Calculated properties

We ran HSE12 on Ag2BC2 (#139) and found that its bulk modulus is 62 GPa.
We ran EAM (force field) on Ta2MoNi intermetallic (#123) and found that its bulk modulus is 176 GPa.
We ran DFT-PBEsol on TiNb6Ga (Amm2) and found that its bulk modulus is 166 GPa.
We ran PET-OMat-S (machine-learned potential) on rubidium barium antimonide (RbBaSb) (#194) and found that its bulk modulus is 20 GPa.